Calculated properties

a-InGaZnO (In:Ga:Zn = 3:2:1), O atom (bonded to 1 In and 2 Ga at 1.84 to 2.12 Å), defect-free, melt-quenched sample 7 | HSE06 on r2SCAN geometries (remark: such values missed their lab check; a learned potential made the glass) | oxygen-17 quadrupolar coupling C_Q 4.71 MHz
bare CoSi2(111), ending in a Si-Co-Si trilayer, ordered monolayer of the amine C8H19N (R-NH2 → RNH2*, R = octyl), 3.28 molecules per nm², 2 per cell | rev-vdW-DF2 | tail gauche bond count 0 per cell | average number of molecule–surface bonds 1 per molecule | average N–Si bond length (molecule–surface) 2.02 Å
amorphous Si2N2O with 1.7 NH2, 3.4 OH and 3.4 NH per nm², etch step (*N)(*O)2Si(NH2) + HF(g) + H2O(g) → (*N)(*O)2SiF + H2O(g) + NH3(g) (HF replacing NH2, with H2O as the proton's relay), at the Si that starts bonded to O at 1.63, O at 1.64, N at 1.71 and N at 1.72 Å, whose 1.71 Å bond breaks, 1.18 nm² cell | HSE06-D3(BJ)//r2SCAN+rVV10 (remark: r2SCAN+rVV10 missed its lab check on barriers; its edge-sharing tetrahedra may be unusually reactive; one patch of a glass that a learned potential made; one site of one small amorphous model; the surface is metastable, as it has a lower form) | E_act (adsorbed reactants → TS) 0.78 eV
a-InGaZnO (In:Ga:Zn = 1:3:6), Ga atom (bonded to 4 O and 1 H; to 4 O without the defect; 1.74 Å from the defect) at interstitial H (charge -1; as H on metal; nearest metals Zn at 1.7 Å, Ga at 1.7 Å, Zn at 2.5 Å, Zn at 2.9 Å and Zn at 3.1 Å) | LAK on r2SCAN geometries (remark: such values missed their lab check; a learned potential made the glass; usually not the lowest form at this charge) | ⁷¹Ga quadrupole coupling C_Q (eQV_zz/h) 15.6 MHz
corundum (aluminium oxide), Al-site Re (Re_Al), total magnetic moment 2 μB for q = 0 and 1 μB for q = -1 | HISS | configuration coordinate displacement ΔQ for the 0/-1 transition 1.22 amu^½ Å | maximum atomic displacement between charge states 0 and -1 0.09 Å
gaseous Sn(NCO)4, name: tetrakis(isocyanato)tin | G0W0@ωB97X-D3(BJ)//ωB97X-D3(BJ) (remark: not checked against measurements) | BE of occupied level 2 (levels counted from the highest, degeneracies grouped) 12.2 eV | BE of occupied level 3 (levels counted from the highest, degeneracies grouped) 12.5 eV | BE of occupied level 4 (levels counted from the highest, degeneracies grouped) 16.5 eV | BE of occupied level 5 (levels counted from the highest, degeneracies grouped) 16.6 eV | BE of occupied level 6 (levels counted from the highest, degeneracies grouped) 17.5 eV | BE of occupied level 7 (levels counted from the highest, degeneracies grouped) 18.0 eV
scandium and vanadium co-doped o-HfO2 (Pbcn), dopant contents 3.12% Sc and 3.12% V of cation sites, zero external stress, random alloy modelled by one Hf30ScVO64 SQS | DFT-PBEsol (remark: not checked against measurements) | shortest cell edge in the pseudocubic setting 4.892 Å | second-longest pseudocubic lattice parameter 5.182 Å | longest cell edge in the pseudocubic setting 5.706 Å
adsorbed tin cluster of 5 atoms on clean RuO2(110), most stable structure located, not reacted with the substrate | DFT-PBEsol (remark: the same calculation in r2SCAN+rVV10 missed its lab check; the program warned about an electronic state; the slab's magnetism may be an artefact) | energy released per atom on forming the adsorbed cluster from free gas-phase atoms (positive if exothermic) 4.05 eV
carbon in #227, substitutional Pt atom (Pt_C), spin magnetic moments of 0 and 1 μB in charge states 0 and -1, respectively, metastable in charge state -1 | DFT-r2SCAN (remark: the spin is unsure; such energies were too low in their lab check) | Eem for electron capture at q = 0 (vertical, if radiative) 0.78 eV | vertical photoionisation energy for electron release from charge state -1 1.06 eV | vertical emission energy for recombination of a valence band hole with the defect in charge state -1 3.30 eV | vertical optical transition energy for hole ionization at q = 0 3.58 eV
AlP (F-43m) with Sn on 6.25% of the Al sites (1.5×10²¹ cm⁻³), periodic array of neutral dopants, at the undoped r2SCAN lattice | DFT-r2SCAN (remark: not checked against measurements) | shift of the Fermi level relative to the conduction band edge due to spin-orbit coupling (rigid-band undoped host, same electron count) 0.000 eV
TaO(OH)2–OTaO(OH)2 + H3O⁺(aq) (Ta–O acid hydrolysis, Ta2O5 cluster model), 6 extra explicit H2O, [etchant] = 1 M, hydrolysis pathway | PBE0-D3(BJ)/SMD//B3LYP-D4 (remark: this method missed its lab check; the metal has fewer neighbors than in many solids, so may react far more easily than its film; the metal may hold too few waters; ωB97M-V's barriers on metals are below measured ones; forms with a further bridge, which can be much lower, were left out) | effective activation Gibbs energy at 25 °C (maximum rise above the lowest preceding minimum, reactants included) 60.1 kJ/mol | log10 of the pseudo-first-order Eyring rate constant per bond in s⁻¹ at 25 °C and 1 mol/L etchant 2.3
a-InGaZnO (In:Ga:Zn = 2:1:2), Ga atom (with a share of the trapped electrons; neighbours O at 1.92, 1.93 and 1.94 Å; nearest metal Zn at 2.45 Å; 1.74 Å from the defect) at an O vacancy (charge 0; the missing O was bonded to 1 In, 1 Ga and 1 Zn; nearest metals Ga at 1.7 Å, Zn at 1.8 Å, Zn at 2.6 Å, In at 2.9 Å and Ga at 3.7 Å) | DFT-r2SCAN (remark: such values missed their lab check; a learned potential made the glass) | ⁷¹Ga quadrupole coupling C_Q (eQV_zz/h) -23.8 MHz | electric field gradient asymmetry parameter 0.33
Pd ad-cluster of 5 atoms on Ag(111) | r2SCAN+rVV10 (remark: this method missed its lab check; reactions weren't searched for, so a lower one may exist) | energy of a surface-bond-breaking form relative to the ground-state intact form -0.54 eV
bare monoclinic-phase HfO2 (-111) substrate, surface Hf atom (bonded to 6 O, and to N of the adsorbate; 1.4 Å below the adsorbate-free surface's top heavy atom) beside intact adsorbed trisilylamine, adsorbed at an areal density of 0.76/nm² | PBEsol ΔSCF on r2SCAN+rVV10 geometries (remark: its lab check passed, but had no case like this; its calibration, in a metal, may not carry over; at best metastable, as a reacted form is lower; less sure for a transition metal in a compound) | Hf 4f7/2 core-level binding energy (CLBE, from the surface's pre-adsorption vacuum level, aligned to one measured peak) 21.24 eV
alpha-quartz silicon dioxide in #154, Si-site Ga paired with Si-site Ge (Ga_Si–Ge_Si), spin-1 center in the +1 charge state, symmetry close to C1 | DD-PBE0 on HSE06 geometries | total net spin on gallium atoms -0.01 electrons | total net spin on germanium atoms -0.01 electrons | total net spin on oxygen atoms 2.04 electrons | total net spin on silicon atoms -0.02 electrons
the reaction SiH2I2* → SiH2I* + I* on Si-terminated Mo3Si(110) precovered with 8.9 Cl per nm², 1.35 nm² cell | r2SCAN+rVV10//rev-vdW-DF2 (remark: the same calculation in rev-vdW-DF2 missed its lab check on clean surfaces' barriers; the layer rearranges into a higher form than its reference, and a lower one may exist) | Ea of the reverse step, with the products adsorbed apart as the reference 1.68 eV | transition-state energy relative to the gas-phase reactant 2.77 eV